Simulation summary

K<sub>6</sub>OSe<sub>2</sub> (P-3m1) was studied in CAM-B3LYP, where its theoretical band gap equals 5.46 eV.

Sc<sub>6</sub>BC (P2/m) (superlattice with a 1 + 1 repeat) was studied in LDA (VWN), where its theoretical band gap equals 0.00 eV.

germanium(IV) selenide (P4<sub>2</sub>/nmc) was studied in r2SCAN meta-GGA, where its theoretical band gap equals 0.54 eV. In experiments on GeSe2 (amorphous), the optical gap is 2.2 eV (optical absorption).

Within HSE06 hybrid DFT, FrZnAs (P-6m2) is found to have a theoretical band gap of 0.64 eV.